First-principles data

We ran DFT-PBEsol on Ba4Zn2In (10-11) (R-3m) (9.8 Å film) and found that its work function is 2.2 eV. We ran r2SCAN+SOC on MgSc2In (110) (Pmmm) (5.2 Å film) and found that its work function is 3.8 eV. When BaSrPt (110) (F-43m) (10.5 Å film) is calculated with DFT-PBEsol, the work function is 2.4 eV. We ran AM05 on the (100) surface of Ca2AgCu2 (C2/c) (14.2 Å film) and found that its work function is 1.9 eV. We ran r2SCAN+rVV10 on the (110) surface of HfTi3Pd2 (P4mm) (6.6 Å film) and found that its work function is 4.1 eV. We ran DFT-PBEsol on the (110) surface of V4CrMn3 (P4/mmm) (8.0 Å film) and found that its work function is 4.8 eV. We ran DFT-r2SCAN on CoAgAl2 (110) (Fm-3m) (6.4 Å film) and found that its work function is 4.7 eV. We ran vdW-DF3-opt1 on a film, in (110) orientation, of SrSc4Zn5 (about 7 Å thick (on the ordered crystal's own axes)) and found that its work function is 3.7 eV.